Calculated properties

| Formula | Symmetry | Functional | Theoretical band gap [eV] |
|---|---|---|---|
| ordered Hg0.75Zn0.25Se | #215 | HSEsol | 0.33 |